LiAlSeS in Cc / DFT-HSE06 / calculated electronic band gap: 4.19 eV
MoNiP2 in P63/mmc / DFT-r2SCAN / solar absorptance of a flat surface: 49 % / negative of the ratio of the real to the imaginary part of the permittivity at 633 nm: 0.00 / R at 633 nm: 49 % / light transmittance τ_v of a layer of thickness 10 nm under daylight illumination: 22 % / difference in reflectivity between polarization directions at a wavelength of 633 nm: 4 points / plasma frequency anisotropy ω_p,mid/ω_p,max along the principal axes: 0.96